reaction Ir(CH2CHCHCH2)(Cp)* → Ir(CH2CHCCH2)(Cp)* + H* on Ir(211) precovered with 7.7 NH per nm², simulation cell of 1.82 nm² in the surface plane by harmonic transition-state theory on rev-vdW-DF2 (remark: this method missed its lab check on clean surfaces' barriers; the barrier may be too high, as the path starts above the reactants' lowest state; may be too fast, as any rise to the separated fragments isn't counted) → log₁₀ of the forward rate constant kf (s⁻¹) at 200 °C 3.2, log₁₀ of the forward rate constant kf (s⁻¹) at 300 °C 4.9, log₁₀ of the forward rate constant kf (s⁻¹) at 400 °C 6.1
the reaction Ru(acac)2(CO)2* → Ru(acac)(CO)2* + acac* on Ru(0001) precovered with 5.0 CH3 per nm², 1.59 nm² cell, acac: acetylacetonate by harmonic transition-state theory on RPBE//rev-vdW-DF2 (remark: may be too fast, as any rise to the separated fragments isn't counted; the reactant is unbound in this method, so this means little) → log₁₀ of the forward rate constant kf (s⁻¹) at 200 °C 1.3, log₁₀ of the forward rate constant kf (s⁻¹) at 300 °C 3.5, log₁₀ of the forward rate constant kf (s⁻¹) at 400 °C 5.1
the reaction SiH3N(CH3)2* → SiH2N(CH3)2* + H* on Si-terminated CoSi2(111) precovered with 5.4 Co per nm², 1.12 nm² cell by harmonic transition-state theory on r2SCAN+rVV10//rev-vdW-DF2 (remark: the same calculation in rev-vdW-DF2 missed its lab check on clean surfaces' barriers; may include the slab's own magnetism; an adsorbed state may be short-lived; it may split as it lands; no saddle was found on the path; may be too fast, as any rise to the separated fragments isn't counted) → log₁₀ of the forward rate constant kf (s⁻¹) at 200 °C 13.0, log₁₀ of the forward rate constant kf (s⁻¹) at 300 °C 13.1, log₁₀ of the forward rate constant kf (s⁻¹) at 400 °C 13.1
reaction MoH2Cp2* + O* → MoH2(cyclo[CCHCHCHCH])(Cp)* + OH* on Mo(110) precovered with 11.4 O per nm², simulation cell of 1.75 nm² in the surface plane by harmonic transition-state theory on optB88-vdW//rev-vdW-DF2 (remark: the same calculation in rev-vdW-DF2 missed its lab check on clean surfaces' barriers; an adsorbate's ring lies on the surface, and has nearly left its metal; the layer rearranges into a lower form than its reference; the layer has a lower arrangement that the search missed; the barrier may be far too high, as the path may not begin at the reactant's lowest pose; the layer rearranges into a higher form than its reference, and a lower one may exist; may be too fast, as any rise to the separated fragments isn't counted) → log10 k_fwd (s⁻¹ per site, unit coverages) at 200 °C -3.7, log10 k_fwd (s⁻¹ per site, unit coverages) at 300 °C -0.6, log10 k_fwd (s⁻¹ per site, unit coverages) at 400 °C 1.5
the reaction cyclo[CH2CH2CHCHCH2CHCHCH]* + O* → cyclo[CH2CHCHCH2CHCHCHCH]* + OH* on Rh(100) by harmonic transition-state theory on optB88-vdW//rev-vdW-DF2 (remark: the same calculation in rev-vdW-DF2 missed its lab check on barriers) → log10 k_fwd (s⁻¹ per site, unit coverages) at 200 °C 4.6, log10 k_fwd (s⁻¹ per site, unit coverages) at 300 °C 6.0, log10 k_fwd (s⁻¹ per site, unit coverages) at 400 °C 6.9, log10 of the backward rate constant in site⁻¹ s⁻¹ at 300 °C and unit coverages 1.1
SiI3CH3* → CH3* + SiI3* on the Si-terminated (10-11) surface of hexagonal MoSi2 by harmonic transition-state theory on optB88-vdW//rev-vdW-DF2 (remark: the same calculation in rev-vdW-DF2 missed its lab check on barriers) → log₁₀ of the forward rate constant kf (s⁻¹) at 200 °C -3.8, log₁₀ of the forward rate constant kf (s⁻¹) at 300 °C -0.9, log₁₀ of the forward rate constant kf (s⁻¹) at 400 °C 1.2, log10 of the reactive sticking probability at 300 °C -11.4
reaction Ni(CH2CHCH2)(Cp)* + H* → Ni(Cp)* + CH3CHCH2* on Al-terminated NiAl(100) by harmonic transition-state theory on r2SCAN+rVV10//rev-vdW-DF2 (remark: the same calculation in rev-vdW-DF2 missed its lab check on barriers; no saddle was found on the path) → log10 k_fwd (s⁻¹ per site, unit coverages) at 200 °C 3.3, log10 k_fwd (s⁻¹ per site, unit coverages) at 300 °C 5.0, log10 k_fwd (s⁻¹ per site, unit coverages) at 400 °C 6.3, log10 of the backward rate constant in site⁻¹ s⁻¹ at 300 °C and unit coverages -2.7
the reaction cyclo[C(CH3)(Si)CHCHCHCH]* → (MeCp)* + Si* on Si-terminated ZrSi2(021) (axes c < a < b) by harmonic transition-state theory on rev-vdW-DF2 (remark: this method missed its lab check on barriers) → log₁₀ of the forward rate constant kf (s⁻¹) at 200 °C 9.9, log₁₀ of the forward rate constant kf (s⁻¹) at 300 °C 10.3, log₁₀ of the forward rate constant kf (s⁻¹) at 400 °C 10.6, log10 of the backward rate constant in site⁻¹ s⁻¹ at 300 °C and unit coverages 7.8